Calculated properties

barium tin antimonide Ba$_2$Sn$_2$Sb$_3$ in C2/m, no. 12
functional: r²SCAN+rVV10
average atomic basin volume of barium from Bader analysis: 29.6 Å³
average atomic basin volume of tin from Bader analysis: 31.6 Å³
average atomic basin volume of antimony from Bader analysis: 42.1 Å³

Rb5NbS4F2 in Amm2
functional: r²SCAN+rVV10
average atomic basin volume of rubidium from Bader analysis: 28.4 Å³
average atomic basin volume of niobium from Bader analysis: 14.7 Å³
average atomic basin volume of sulfur from Bader analysis: 40.3 Å³
average atomic basin volume of fluorine from Bader analysis: 19.3 Å³

cobalt ruthenium phosphide CoRuP$_4$ in P2/m, no. 10
functional: DFT-r2SCAN
average atomic basin volume of cobalt from Bader analysis: 9.9 Å³
average atomic basin volume of ruthenium from Bader analysis: 13.9 Å³
average atomic basin volume of phosphorus from Bader analysis: 14.7 Å³

YCuOS in Pmmn
functional: DFT-r2SCAN
average atomic basin volume of yttrium from Bader analysis: 13.7 Å³
average atomic basin volume of copper from Bader analysis: 13.4 Å³
average atomic basin volume of oxygen from Bader analysis: 15.7 Å³
average atomic basin volume of sulfur from Bader analysis: 25.8 Å³

Y-Ni-Ga compound Y$_3$Ni$_2$Ga$_7$ in Cmmm, no. 65
functional: DFT-r2SCAN
average atomic basin volume of yttrium from Bader analysis: 15.8 Å³
average atomic basin volume of nickel from Bader analysis: 16.6 Å³
average atomic basin volume of gallium from Bader analysis: 19.8 Å³

francium copper chromium selenide Fr$_2$CuCrSe$_4$ in Fddd, no. 70
functional: r²SCAN+rVV10
average atomic basin volume of francium from Bader analysis: 42.4 Å³
average atomic basin volume of copper from Bader analysis: 14.4 Å³
average atomic basin volume of chromium from Bader analysis: 11.3 Å³
average atomic basin volume of selenium from Bader analysis: 36.8 Å³

Zr-Rh-Sn compound ZrRhSn in P$\bar{6}$2c, no. 190
functional: DFT-r2SCAN
average atomic basin volume of zirconium from Bader analysis: 14.5 Å³
average atomic basin volume of rhodium from Bader analysis: 21.6 Å³
average atomic basin volume of tin from Bader analysis: 20.8 Å³

barium zinc indium oxide BaZn$_3$In$_2$O$_7$ in P6$_3$mc, no. 186
functional: DFT-r2SCAN
average atomic basin volume of barium from Bader analysis: 25.4 Å³
average atomic basin volume of zinc from Bader analysis: 10.5 Å³
average atomic basin volume of indium from Bader analysis: 12.7 Å³
average atomic basin volume of oxygen from Bader analysis: 14.0 Å³

Sc2NiGa8 in P4/mmm
functional: DFT-r2SCAN
average atomic basin volume of scandium from Bader analysis: 11.1 Å³
average atomic basin volume of nickel from Bader analysis: 13.7 Å³
average atomic basin volume of gallium from Bader analysis: 17.9 Å³

palladium gallium oxide Pd$_3$GaO$_6$ in Cmmm, no. 65
functional: DFT-r2SCAN
average atomic basin volume of palladium from Bader analysis: 13.1 Å³
average atomic basin volume of gallium from Bader analysis: 8.2 Å³
average atomic basin volume of oxygen from Bader analysis: 10.5 Å³

Ca$_8$Sb$_5$S in I$\bar{4}$, no. 82
functional: r²SCAN+rVV10
average atomic basin volume of calcium from Bader analysis: 15.2 Å³
average atomic basin volume of antimony from Bader analysis: 49.1 Å³
average atomic basin volume of sulfur from Bader analysis: 37.2 Å³

Sc$_6$SbSe$_2$S$_3$ in C2/m, no. 12
functional: DFT-r2SCAN
average atomic basin volume of scandium from Bader analysis: 11.3 Å³
average atomic basin volume of antimony from Bader analysis: 34.2 Å³
average atomic basin volume of selenium from Bader analysis: 29.5 Å³
average atomic basin volume of sulfur from Bader analysis: 25.5 Å³

barium nickel arsenide Ba$_3$Ni$_4$As$_4$ in Pmmm, no. 47
functional: DFT-r2SCAN
average atomic basin volume of barium from Bader analysis: 24.7 Å³
average atomic basin volume of nickel from Bader analysis: 16.7 Å³
average atomic basin volume of arsenic from Bader analysis: 24.0 Å³

La5In3Br in P63/mcm
functional: DFT-r2SCAN
average atomic basin volume of lanthanum from Bader analysis: 27.4 Å³
average atomic basin volume of indium from Bader analysis: 41.9 Å³
average atomic basin volume of bromine from Bader analysis: 28.3 Å³

Sr$_2$SnSeS$_3$ in Ama2, no. 40
functional: r²SCAN+rVV10
average atomic basin volume of strontium from Bader analysis: 19.7 Å³
average atomic basin volume of tin from Bader analysis: 17.8 Å³
average atomic basin volume of selenium from Bader analysis: 34.2 Å³
average atomic basin volume of sulfur from Bader analysis: 33.8 Å³

potassium iron disulfide in C2/c, no. 15
functional: DFT-r2SCAN
average atomic basin volume of potassium from Bader analysis: 22.1 Å³
average atomic basin volume of iron from Bader analysis: 11.6 Å³
average atomic basin volume of sulfur from Bader analysis: 33.2 Å³

cesium thallium lead chloride CsTlPb$_2$Cl$_6$ in Amm2, no. 38
functional: r²SCAN+rVV10
average atomic basin volume of cesium from Bader analysis: 39.4 Å³
average atomic basin volume of thallium from Bader analysis: 37.1 Å³
average atomic basin volume of lead from Bader analysis: 23.8 Å³
average atomic basin volume of chlorine from Bader analysis: 34.5 Å³

C$_{30}$H$_{48}$O in P1, no. 1
functional: r²SCAN+rVV10
average atomic basin volume of carbon from Bader analysis: 7.9 Å³
average atomic basin volume of hydrogen from Bader analysis: 6.6 Å³
average atomic basin volume of oxygen from Bader analysis: 17.9 Å³

Ni-Ir compound Ni$_3$Ir in P6$_3$/mmc, no. 194
functional: DFT-r2SCAN
average atomic basin volume of nickel from Bader analysis: 10.1 Å³
average atomic basin volume of iridium from Bader analysis: 16.2 Å³

elemental manganese in I$\bar{4}$3m, no. 217
functional: DFT-r2SCAN
average atomic basin volume of manganese from Bader analysis: 14.3 Å³

Ba2Ru3O9 in I23
functional: DFT-r2SCAN
average atomic basin volume of barium from Bader analysis: 25.0 Å³
average atomic basin volume of ruthenium from Bader analysis: 9.9 Å³
average atomic basin volume of oxygen from Bader analysis: 13.3 Å³

sodium barium titanium oxide Na$_2$BaTiO$_4$ in I$\bar{4}$2m, no. 121
functional: DFT-r2SCAN
average atomic basin volume of sodium from Bader analysis: 8.5 Å³
average atomic basin volume of barium from Bader analysis: 25.1 Å³
average atomic basin volume of titanium from Bader analysis: 8.3 Å³
average atomic basin volume of oxygen from Bader analysis: 17.7 Å³

SrMgGe$_2$O$_6$ in C2/c, no. 15
functional: DFT-r2SCAN
average atomic basin volume of strontium from Bader analysis: 16.9 Å³
average atomic basin volume of magnesium from Bader analysis: 5.5 Å³
average atomic basin volume of germanium from Bader analysis: 8.1 Å³
average atomic basin volume of oxygen from Bader analysis: 17.8 Å³

FrAlPo$_2$ in C2/c, no. 15
functional: r²SCAN+rVV10
average atomic basin volume of francium from Bader analysis: 46.6 Å³
average atomic basin volume of aluminum from Bader analysis: 10.1 Å³
average atomic basin volume of polonium from Bader analysis: 58.0 Å³

calcium palladium gallium germanide CaPdGa$_2$Ge in Imm2, no. 44
functional: DFT-r2SCAN
average atomic basin volume of calcium from Bader analysis: 14.1 Å³
average atomic basin volume of palladium from Bader analysis: 21.6 Å³
average atomic basin volume of gallium from Bader analysis: 18.1 Å³
average atomic basin volume of germanium from Bader analysis: 22.2 Å³

La-Ni-Cu compound LaNiCu$_2$ in R3m, no. 160
functional: DFT-r2SCAN
average atomic basin volume of lanthanum from Bader analysis: 23.1 Å³
average atomic basin volume of nickel from Bader analysis: 16.4 Å³
average atomic basin volume of copper from Bader analysis: 16.1 Å³

Ca-Ga-Al compound Ca$_2$Ga$_3$Al in Cm, no. 8
functional: DFT-r2SCAN
average atomic basin volume of calcium from Bader analysis: 14.6 Å³
average atomic basin volume of gallium from Bader analysis: 26.9 Å³
average atomic basin volume of aluminum from Bader analysis: 17.7 Å³

Ca-Sc-Pd compound CaSc$_3$Pd$_4$ in R$\bar{3}$m, no. 166
functional: DFT-r2SCAN
average atomic basin volume of calcium from Bader analysis: 12.8 Å³
average atomic basin volume of scandium from Bader analysis: 11.2 Å³
average atomic basin volume of palladium from Bader analysis: 26.0 Å³

scandium aluminum germanide ScAlGe$_2$ in I4/mmm, no. 139
functional: DFT-r2SCAN
average atomic basin volume of scandium from Bader analysis: 11.3 Å³
average atomic basin volume of aluminum from Bader analysis: 11.7 Å³
average atomic basin volume of germanium from Bader analysis: 23.9 Å³

calcium rhodium oxide Ca$_4$RhO$_6$ in R$\bar{3}$c, no. 167
functional: DFT-r2SCAN
average atomic basin volume of calcium from Bader analysis: 11.6 Å³
average atomic basin volume of rhodium from Bader analysis: 10.4 Å³
average atomic basin volume of oxygen from Bader analysis: 13.6 Å³

Dy2AuAl6Si4 in R-3m
functional: DFT-r2SCAN
average atomic basin volume of dysprosium from Bader analysis: 17.6 Å³
average atomic basin volume of gold from Bader analysis: 38.6 Å³
average atomic basin volume of aluminum from Bader analysis: 7.9 Å³
average atomic basin volume of silicon from Bader analysis: 33.2 Å³

C$_{12}$H$_9$N$_3$O$_2$S in P$\bar{1}$, no. 2
functional: r²SCAN+rVV10
average atomic basin volume of carbon from Bader analysis: 9.4 Å³
average atomic basin volume of hydrogen from Bader analysis: 6.0 Å³
average atomic basin volume of oxygen from Bader analysis: 13.1 Å³
average atomic basin volume of nitrogen from Bader analysis: 14.5 Å³
average atomic basin volume of sulfur from Bader analysis: 34.1 Å³